According to r2SCAN, the Cl_O defect in a-In-Ga-Zn-O with a cation ratio of In:Ga:Zn = 3:1:1 (remark: a learned potential made the glass; not checked against measurements) has a σ(ΔE_rxn) over sites for filling V_O from ½Cl₂ (q = +2 → +1, EF = EC) of 0.62 eV.
At the ωB97M-V/C-PCM//B3LYP-D4 level, hydrolytic Si-O bond scission of Si(OH)₃-OPO(OH)₂ (PSG cluster) in water, assisted by NH₃ (microsolvated by 3 extra waters, 1 mol/L etchant, associative route) (remark: this method missed its lab check) shows a ΔG‡ at 25 °C (maximum rise in G from the reactants or any prior minimum) of 44.3 kJ mol⁻¹ and a lg(k/s⁻¹) per bond from Eyring theory at 25 °C and c(etchant) = 1 mol/L of 5.0.
According to r2SCAN+rVV10, the etch step (*Si)2(*SiH)Si(OH) + HBr(g) → (*Si)2SiBr(OH) + *SiH2 (HBr breaking the Si-Si dimer bond) on one-OH-one-H-per-dimer Si(100)-(2×1) with all OH on the same side of the row (periodic surface cell, 1.18 nm² in area) (remark: not checked against measurements; the surface is metastable, as it has a lower form) has a reaction energy from the separated reactants to the product of -1.04 eV.
At the r2SCAN level, an O atom (neighbours Ga at 1.82 Å (which has 4 O), Ga at 1.88 Å (4 O), In at 2.22 Å (6 O); 1.54 Å from the defect) at an O vacancy with one H 4.4 Å away (charge +1; as H on metal; the missing O was bonded to 2 Ga and 1 Zn; the metals nearest to the vacant site are Ga at 1.8 Å, Ga at 2.0 Å, Zn at 2.7 Å, Zn at 2.9 Å and Zn at 3.2 Å) in amorphous InGaZnO4 (cooled at 3 K/ps) (remark: such values missed their lab check; a learned potential made the glass) shows a NQCC C_Q for ¹⁷O of 3.56 MHz and an electric-field-gradient (EFG) asymmetry η of 0.44.
At the HSE06 level, La on Zr's site next to Y on Zr's site in HfZrO4 (Pc) (an ordered alloy, in its lowest form at each charge) (remark: not checked against measurements) shows a formation energy change ΔE_form of the defect in charge state 0 for a -1.5% hydrostatic change in cell volume of 401 meV, a formation energy change ΔE_form of the defect in charge state 0 for a +1.5% hydrostatic change in cell volume of -390 meV, a change in defect formation energy at -2% biaxial strain in the (001) plane for charge state 0 of 647 meV, a change in defect formation energy at +2% biaxial strain in the (001) plane for charge state 0 of -607 meV, a formation energy change ΔE_form of the defect in charge state 0 (uniaxial stress ∥ [100], -1% strain) of 14 meV and a formation energy change ΔE_form of the defect in charge state 0 (uniaxial stress ∥ [100], +1% strain) of -12 meV.
According to LDA, monoclinic (P21/c) ZrO2 with Ho on 18.8% of the cation sites and compensating vacancies on 4.69% of the O sites (stress-free, one quasi-random Zr26Ho6O61 cell) has an average low-frequency dielectric constant at constant strain of 18.4, a smallest principal value of εr^S (static) of 16.4, an intermediate principal clamped static permittivity ε^S of 18.8 and a largest principal static relative permittivity ε^S of 20.1.
At the r2SCAN level, an O vacancy with added S near the interface of amorphous HfO2 on amorphous InGa3Zn2O8 (0.2 Å into the amorphous HfO2 from interface 1) (remark: one site in one model; includes a wider rearrangement of the stack; a lower structure may be missing; the passivant doesn't stay bonded at the defect; an unsure charge correction; not checked against measurements) shows a passivation energy referenced to crystalline orthorhombic S₈, negative when exothermic, with EF at mid-gap of amorphous InGa₃Zn₂O₈ of -2.87 eV and an E_pass for H₂S passivation with H₂ evolution, negative if exothermic, EF = midgap of amorphous InGa₃Zn₂O₈ of -2.59 eV.
According to r2SCAN, antipolar orthorhombic (Pbca) HfO2 with Sc on 12.5% of the cation sites and compensating vacancies on 3.12% of the O sites (clamped to the polar phase's (111) plane at +2% biaxial strain, in its own lowest orientation, one quasi-random Hf28Sc4O62 cell) (remark: not checked against measurements) has a short lattice constant of the pseudocubic cell of 5.086 Å, an intermediate pseudo-cubic cell parameter of 5.097 Å and a max(apc, bpc, cpc) of 5.260 Å.
At the PBEsol on r2SCAN geometries level, rhodium-site platinum (Pt_Rh) in RhAl (Pm3̄m) (rich limits from the elemental reference phases or the onset of spontaneous vacancy formation, neglecting secondary compound phases) (remark: not checked against measurements) shows a Pt impurity formation energy in the Rh-rich limit, referenced to bulk Pt of 0.50 eV and a Pt impurity formation energy in the Al-rich limit, referenced to bulk Pt of -1.43 eV.
At the PBEsol level, the band of the rock of CH3 bonded to N (mixed with the antisymmetric N-C stretch of CH3 bonded to N; the 4th highest in wavenumber of 4 such; one mode per cell) at the reacting site after the step SiMe3(NMe2) → SiMe3* + NMe2* on clean Cu(100) (computational cell 1.0 nm² in area) (remark: not checked against measurements; the product may have lower forms) shows an IR intensity per cell from the dynamic dipole normal to the surface of 0.0 km/mol.
According to HSE06 on r2SCAN geometries, an H atom (of a hydroxyl; nearest O at 1.012 and 1.61 Å; its O has Ga at 1.90 Å (which has 4 O), Zn at 2.08 Å (4 O), Zn at 2.26 Å (5 O)) at interstitial H (charge +1; as a hydroxyl; nearest metals Ga at 2.4 Å, Zn at 2.4 Å, Zn at 2.5 Å, Ga at 2.6 Å and Zn at 2.7 Å) in a-GaZnO (Ga:Zn = 1:5) (remark: such values missed their lab check, which had only other elements; a learned potential made the glass) has a ²H C_Q of 0.165 MHz and an electric-field-gradient (EFG) asymmetry η of 0.07.
According to PBEsol on r2SCAN geometries, tantalum-site ruthenium (Ru_Ta) in Ta₄N₅ (I4/m) (remark: not checked against measurements) has a heat of solution of ruthenium (references: bulk Ru and bulk Ta) of 4.04 eV.
According to ωB97M-V/SMD//B3LYP-D4, the oxidative attack of H₂O₂ on the Ge–Si bond of the Ge(SiH₃)₂(OH)–SiH₃ cluster model of SiGe in water (multistep oxidation in 1 M etchant with 3 extra explicit solvent waters) (remark: this method missed its lab check; no saddle was found, so a constrained structure stands in for it) has an electronic energy of the germanium–silicon bond cleavage transition state (TS3) referenced to the infinitely separated reactants of -5.6 kJ mol⁻¹.
According to r2SCAN molecular dynamics, the recoil ejection of S from the surface of initially bare monoclinic HfO2(-111), then modified (O replaced by S: 3.1 per nm²) (kick along the outward normal to the S atom, which has 2 S-Hf bonds to the surface and is outermost, 1.31 nm² cell at 0 K, one trajectory after a recoil of 7.964 eV) has a local moment μ_S (within atomic spheres, t = 7.99 fs) of 0.00 μB, a local moment μ_S (within atomic spheres, t = 17.16 fs) of 0.00 μB, a local moment μ_S (within atomic spheres, t = 26.46 fs) of 0.00 μB, a local moment μ_S (within atomic spheres, t = 40.28 fs) of 0.48 μB, a local moment μ_S (within atomic spheres, t = 56.77 fs) of 0.75 μB and a local moment μ_S (within atomic spheres, t = 74.75 fs) of 0.80 μB.
According to HSE06-D3(BJ)//r2SCAN+rVV10, the etch step (*Ge)2(*GeH)Ge(CH3) + HCl(g) → (*Ge)2GeCl(CH3) + *GeH2 (HCl breaking the Ge-Ge dimer bond) on Ge(100)-2×1 with the dangling bond of every dimer atom saturated by one H (simulation box with 1.28 nm² in-plane area) (remark: its k-points omit Γ, so the gap may be too wide) has a theoretical band gap of the thin slab before the reaction step, including surface states of 1.74 eV, a highest occupied level of the slab relative to the vacuum level before reaction of -4.97 eV, an E_LUMO (slab, before reaction, vs. vacuum) of -3.22 eV, a theoretical band gap of the thin slab at the transition state, including surface states of 1.73 eV and a theoretical bandgap of the thin slab with surface states in the adsorbed-product configuration of 1.86 eV.
According to harmonic transition-state theory on r2SCAN+rVV10//rev-vdW-DF2, the reaction SiHCl3* → SiHCl2* + Cl* on Si-terminated C54-TiSi2(111) precovered with 13.2 F per nm² (1.36 nm² cell) (remark: the same calculation in rev-vdW-DF2 missed its lab check on clean surfaces' barriers; the surface itself rearranges; counts from the reactant's rearranged layer; the search may have missed a lower arrangement of the layer; may include a further rebuilding of the surface; the layer is metastable; may be too fast, as any rise to the separated fragments isn't counted; further bonds break past the saddle) has a common logarithm of the reaction probability per surface collision from the gas phase at 300 °C, layer blocking not included of -24.9.
At the HSE06 level, N on O's site next to interstitial H in bixbyite In2O3 (Ia-3) (net spin 1 μB at charge +1 and 0 μB at charge 0, in a metastable form at charge 0) (remark: one charge is never the lowest (negative U)) shows a configuration coordinate displacement ΔQ for the +1/0 transition of 2.77 amu^½ Å and a largest atomic displacement between the +1 and 0 charge states of 0.24 Å.
At the r2SCAN+rVV10//rev-vdW-DF2 level, CH₃O_ads → HCHO_ads + H_ads on aluminum-terminated NiAl(100) (remark: the same calculation in rev-vdW-DF2 missed its lab check) shows an ETS − EIS, with the adsorbed reactant as initial state of 1.43 eV.
According to LAK ΔSCF on r2SCAN geometries, a Ga atom (neighbours O at 1.80, 1.83, 1.86 and 1.89 Å; nearest metal Zn at 3.06 Å) in amorphous In-Ga-Zn oxide (In:Ga:Zn = 2:1:2) (defect-free, quenched sample 7) (remark: not checked against measurements; a learned potential made the glass) has a Ga 2p core-level binding energy shift relative to the Ga average in the defect-free film of 0.11 eV.
According to RPBE//rev-vdW-DF2, CH₃OH* + F* → CH₃O* + HF* on Ru(0001) (11.8 F/nm² precoverage) (slab area 1.02 × 10⁻¹⁴ cm² per cell) (remark: an adsorbed state may be short-lived; only an estimate, as no saddle converged) has a reverse activation energy relative to the separately adsorbed products of 1.20 eV.
At the DD-PBE0 on HSE06 geometries level, germanium-site vanadium in tetragonal GeO₂ (charge -1, spin 1, about D2h symmetry, nucleus: O with 2 Ge at 1.84 Å and 1 V at 1.97 Å, 1.97 Å from the atom with the most spin, mean of 2 alike) shows a ¹⁷O Fermi contact term of 4.52 MHz, a uniaxial hyperfine constant b of the oxygen-17 nucleus (A∥ = a + 2b) of 0.79 MHz, a CQ(¹⁷O) of 6.26 MHz and an integrated spin magnetization in the atom's Voronoi volume of 0.005 electrons.
At the HSE06-D3(BJ)//r2SCAN+rVV10 level, the ligand transfer F* + SnCl4 → Cl* + SnFCl3, which hands Cl to a top Si atom (originally bonded to 3 O and 1 F) on non-crystalline SiO₂ with 4.1 F atoms per square nanometre (periodic surface cell, 1.45 nm² in area) (remark: not checked against measurements; one patch of a glass that a learned potential made; the surface is metastable, as it has a lower form) shows an initial-state adsorption energy E_ads (negative values indicate binding) of -0.74 eV, an energy change of reaction, separated reactants to products after desorption of 0.90 eV, a reaction energy from the separated reactants to the adsorbed products, before desorption of 0.56 eV and an E_des(product) of 0.34 eV.
According to rev-vdW-DF2, the band of the bend of CH bonded to two C and Co (mixed with the C-C stretch of CH bonded to two C and Co; the 3rd highest in wavenumber of 6 such; 2 modes per cell) at the reacting site after the step CoCp(CO)2 → Co(C5H5)(CO)* + CO* on bare Ir(111) (1.0 nm² cell) (remark: not checked against measurements; the product may have lower forms) has an IR intensity per cell from the dynamic dipole normal to the surface of 0.7 km/mol.
According to HSE06 on r2SCAN geometries, an H atom (neighbours Zn at 1.60 Å (which has 3 O), Zn at 1.89 Å (4 O); nearest O at 2.78 and 2.78 Å) at an O vacancy holding one H (charge 0; as H on metal; the missing O was bonded to 1 Ga and 2 Zn; nearest metals Zn at 1.7 Å, Ga at 1.8 Å, Zn at 2.1 Å, Zn at 3.1 Å and Zn at 3.2 Å) in non-crystalline In–Ga–Zn oxide with [In]:[Ga]:[Zn] = 1:1:4 (remark: not checked against measurements; a learned potential made the glass; it may ionize in a larger cell; this form is never the stable one in HSE06) has an isotropic ¹H HFCC of 136 MHz, a ¹H A-tensor principal value (smallest by absolute value) of 133 MHz, a second-strongest principal hyperfine coupling to the hydrogen-1 nucleus of 134 MHz and a largest-magnitude principal value of the ¹H hyperfine tensor of 143 MHz.